DFT results

Formula; Symmetry; Case; Method; Remark; Result
alpha-Al₂O₃; No. 167; interstitial oxygen, net magnetization 1 μB (q = -1), 0 μB (q = -2); DD-r²SCAN; one charge is never the lowest (negative U); "mass-weighted displacement ΔQ between the charge states (-1/-2) 3.71 amu^½ Å; largest displacement of an atom between the charge states (-1/-2) 0.39 Å"
InGaZnO4; P2/m; N on O's site next to a vacancy of O, with its cations ordered, on the O site with 2 Ga + 2 Zn neighbours at a mean 1.99 Å and the O site with 2 Ga + 2 Zn neighbours at a mean 1.99 Å, net spin 1 μB at charge +2 and 0 μB at charge +1, in a metastable form at charge +2; r2SCAN meta-GGA; "the pair isn't bound at some charges; one charge would lose its carrier to a band"; "mass-weighted displacement ΔQ between the charge states (+2/+1) 1.99 amu^½ Å; largest displacement of an atom between the charge states (+2/+1) 0.13 Å"
alpha-quartz SiO₂; -; palladium substituting for silicon, net magnetization 0 μB (q = -2), 1 μB (q = -3); HISS; "an unsure charge correction; a lower state was found"; "mass-weighted displacement ΔQ between the charge states (-2/-3) 10.12 amu^½ Å; largest displacement of an atom between the charge states (-2/-3) 1.10 Å"
an O vacancy near the interface of HfO2 on Si(001); -; 6.6 Å into the amorphous HfO2 from interface 2, the lower (001) face of Si against HfO2, at a site bonded to 3 Hf; HSE06 hybrid DFT; "one site in one model; one charge is only metastable; a lower structure may be missing; this method missed its lab check; includes rebonding"; mass-weighted displacement ΔQ between the charge states (+2/+1) 17.5 amu^½ Å
β-Si₃N₄; No. 176; germanium substituting for silicon next to a nitrogen vacancy defect, 3-coordinate N site, mean N–Si bond length 1.73 Å, spin-only moments 0 μB (charge +3) and 1 μB (charge +2); HISS; one charge is never the lowest (negative U); "mass-weighted displacement ΔQ between the charge states (+3/+2) 5.98 amu^½ Å; largest displacement of an atom between the charge states (+3/+2) 0.67 Å"
3C-SiC; -; silicon vacancy defect, net magnetization 1 μB (q = +1), 0 μB (q = 0); HSE06 hybrid DFT; "the same atoms are lower as another defect; may be a broken-symmetry spin state; the spin is unsure"; "mass-weighted displacement ΔQ between the charge states (+1/0) 0.62 amu^½ Å; largest displacement of an atom between the charge states (+1/0) 0.10 Å"
V_O near the m-HfO₂(001)/a-SiO₂ interface; -; d = 6.2 Å from interface 1 into a-SiO₂, local coordination 2 × Si; HSE06 hybrid DFT; "one site in one model; includes a wider rearrangement of the stack; not converged with the cell's size; this method missed its lab check; includes rebonding"; mass-weighted displacement ΔQ between the charge states (+2/0) 18.7 amu^½ Å
ordered Hf₀.₅Zr₀.₅O₂; No. 7; gallium substituting for hafnium, spin state with total moment 2 μB for defect charge +1 and 1 μB for defect charge 0, metastable form of the defect at charge 0; DD-r²SCAN; the same atoms are lower as another defect; "mass-weighted displacement ΔQ between the charge states (+1/0) 3.42 amu^½ Å; largest displacement of an atom between the charge states (+1/0) 0.24 Å"